First-principles data

Q: What does DD-PBE0 on HSE06 geometries give for the complex formed by Sn incorporated on the Ga sublattice and a N vacancy defect in gallium nitride (charge +1, spin 1/2, about C1 symmetry, nucleus: Ga with 3 N at 1.92 to 1.96 Å, with the most spin) (remark: the isotropic part lacks core polarization)?
A: The gallium-69 contact hyperfine constant is 699 MHz and the dipolar hyperfine coupling T(⁶⁹Ga) (A∥ = A_iso + 2T) is 38.4 MHz.

Q: What does HSE06 ΔSCF on r²SCAN+rVV10 geometries give for a surface Ta atom (bonded to 5 O, and to O of the adsorbate; 3.7 Å below the adsorbate-free surface's top heavy atom) beside intact adsorbed acetic acid on amorphous Ta2O5 with 4.7 OH per nm² (coverage 0.79 per nm²) (remark: its lab check passed, but had no case like this; one small patch, and a learned potential made the glass; the surface is metastable, as it has a lower form; at best metastable, as a reacted form is lower; less sure for a transition metal in a compound)?
A: The Ta 4f7/2 BE shift from the substrate signal is -0.17 eV.

Task: estimate the rev-vdW-DF2 result for an ordered monolayer of the thiol C12H23F3S (R-SH → RS* + ½ H2, R = 12,12,12-trifluorododecyl) on clean TiN(100) surface (3.2 molecules per nm², 2 per cell) (remark: this kind of calculation missed its lab check; such changes were mostly too negative).
Answer: work function shift ΔΦ on coating 2.03 eV

Task: estimate the r²SCAN+rVV10 result for an O3≡Si• dangling bond near the SiO₂/Si₀.₇₅Ge₀.₂₅(001) interface, with the Si₀.₇₅Ge₀.₂₅ pseudomorphically strained to Si (3.6 Å into the amorphous SiO2 from interface 2, total charge 0, reaction: Si• + H2O → Si-OH + H) (remark: one path at one site in one model; the bonds that change differ from those named; the released atom ends up bonded, not free; more than one step, with one saddle converged; not checked against measurements).
Answer: reverse barrier 1.91 eV

Task: estimate the rev-vdW-DF2 result for the reaction [CH3][N]1[Si]2[N]([CH3])[C]12[CH3]* → cyclo[C(CH3)N(CH3)SiN(CH3)]* on Ni/Si-terminated NiSi(010) (axes b < a < c) (remark: this method missed its lab check; further bonds break past the saddle).
Answer: forward activation barrier from the adsorbed reactant 0.31 eV

Q: What does RPBE on r²SCAN geometries give for Sb dissolved in ditungsten carbide (#162) (rich limits set by the pure elements or spontaneous vacancies, ignoring other compounds) (remark: not checked against measurements; a lower, disordered structure isn't counted; this route is in doubt)?
A: The activation energy for interstitial diffusion at equilibrium under W-rich conditions, referenced to the most stable site is 4.85 eV and the activation energy for interstitial diffusion at equilibrium under C-rich conditions, referenced to the most stable site is 4.91 eV.

Q: What does binary-encounter-Bethe (BEB) theory on G0W0 levels//ωB97X-D3(BJ) give for gaseous PCl5 (name: phosphorus pentachloride) (remark: not checked against measurements)?
A: The Maxwellian-averaged ionization rate coefficient at an electron temperature of 2 eV is 3.4e-16 m³/s, the Maxwellian-averaged ionization rate coefficient at an electron temperature of 3 eV is 3.4e-15 m³/s, the Maxwellian-averaged ionization rate coefficient at an electron temperature of 5 eV is 2.5e-14 m³/s and the Maxwellian-averaged ionization rate coefficient at an electron temperature of 10 eV is 1.4e-13 m³/s.

Task: estimate the PBEsol on r²SCAN geometries result for substitutional Pd on the Ta site in amorphous Ta₄N (mean over sites) (remark: not checked against measurements; a learned potential made the glass; sites were chosen for an easy hop of the host's atom).
Answer: solute–vacancy binding energy for an adjacent Ta vacancy (positive = attraction) 0.00 eV, migration barrier into a neighboring Ta vacancy 0.96 eV and Q − Q_self for the vacancy hop, with Ta as the self-diffusing atom (barrier difference less binding) 0.10 eV

Task: estimate the HSE06 hybrid DFT result for F_O in amorphous Ga-Zn oxide (Ga:Zn = 1:2) (mean over 4 sites with 1 Ga + 1 Zn around the defect's anion) (remark: a learned potential made the glass; not checked against measurements; a lower hop is often missed; one hop doesn't show how mobile it is; the sites that gave a value needn't be typical).
Answer: lowest barrier to a single site-to-site hop of F, q = +1 1.59 eV

Task: estimate the HSE06 on r²SCAN geometries result for an In atom (bonded to 5 O; to 6 O without the defect; 2.69 Å from the defect) at an O vacancy holding two H (charge 0; as two H on metals; the missing O was bonded to 3 In and 1 Zn; nearest metals In at 1.7 Å, Zn at 2.3 Å, In at 2.4 Å, In at 2.7 Å and In at 3.6 Å) in non-crystalline In-Zn oxide of metal composition In:Zn = 1:3 (remark: such values missed their lab check, which had only other elements; a learned potential made the glass).
Answer: ¹¹⁵In quadrupolar coupling constant C_Q -250 MHz

Q: What does optB88-vdW//rev-vdW-DF2 give for the reaction HCOOH* → HCO* + OH* on Ru(0001) precovered with 2.9 tmm per nm² (1.02 nm² cell, tmm: trimethylenemethane) (remark: the same calculation in rev-vdW-DF2 missed its lab check on clean surfaces' barriers)?
A: The forward activation barrier from the adsorbed reactant is 0.19 eV and the coverage-induced shift of the transition-state energy from its clean-surface value, both relative to the gas phase is 0.31 eV.

Q: What does RPBE//rev-vdW-DF2 give for Si₂H₆* → 2 SiH₃* over Br-covered, Si-terminated Mo₃Si(110) at an Br density of 7.4 nm⁻² (1.35 nm² cell) (remark: the saddle has no imaginary mode on a rigid slab; the layer rearranges into a higher form than its reference, and a lower one may exist; the saddle is mainly another motion than the bond's breaking; it binds differently on the clean surface; the clean surface's value is doubtful)?
A: The coverage-induced shift of the transition-state energy from its clean-surface value, both relative to the gas phase is 5.47 eV.

Task: estimate the HSE06 hybrid DFT result for Pca2₁ Hf₀.₅Zr₀.₅O₂ with 18.8% Ho on cation sites, compensated by vacancies on 4.69% of O sites (stress-free, one quasi-random Hf13Zr13Ho6O61 cell, single domain, axis 1 the long one and 3 along the polarization as counted from fluorite) (remark: not checked against measurements; the polar phase is strongly distorted; a more distorted form of the stress-free polar phase is lower).
Answer: elastic stiffness C11 313 GPa, elastic stiffness C22 382 GPa, elastic stiffness C33 373 GPa, elastic stiffness C23 128 GPa, elastic stiffness C13 94 GPa and elastic stiffness C12 126 GPa

Q: What does r2SCAN meta-GGA give for fluorine interstitial in a-Ga₂O₃ (mean over sites) (remark: a learned potential made the glass; not checked against measurements; a lower hop is often missed; one hop doesn't show how mobile it is)?
A: The lowest barrier to a single site-to-site hop of F, q = -1 is 1.01 eV.

Q: What does r²SCAN ΔSCF on r²SCAN+rVV10 geometries give for a surface Hf atom (bonded to 6 O; 1.5 Å below the adsorbate-free surface's top heavy atom) beside the adsorbed product of the step O-H* + (O)2Hf(NEtMe)2* → (O)3Hf(NEtMe)* + HNEtMe (earlier: Hf(NEtMe)4 binds at O-H and loses NEtMe as HNEtMe, then the grafted group loses NEtMe as HNEtMe to another O-H) on hydroxylated (001) face of monoclinic-phase HfO₂ bearing 7.6 bridging OH groups per square nanometer (coverage 0.95 per nm²) (remark: its lab check passed, but had no case like this; the product may have lower forms; less sure for a transition metal in a compound)?
A: The Hf 4f7/2 BE shift from the substrate signal is -0.45 eV, the initial-state Hf 4f7/2 chemical shift referenced to the substrate signal is -0.66 eV and the core-hole screening contribution to the Hf 4f7/2 BE shift relative to the substrate signal is 0.21 eV.

Task: estimate the HSE06 hybrid DFT result for a •N≡Al3 dangling bond with an added F, near the interface of Al₂O₃ on Al₀.₂₅Ga₀.₇₅N(0001) (1.3 Å into the Al0.25Ga0.75N from interface 2, the N face, (000-1), of Al0.25Ga0.75N against Al2O3) (remark: one site in one model).
Answer: spin-only total magnetic moment of the supercell, charge state 0 0.00 Bohr magnetons, nearest-neighbor distance of the F atom, to N, charge state 0 1.456 Å and IAO partial charge on F (charge state 0) -0.21 e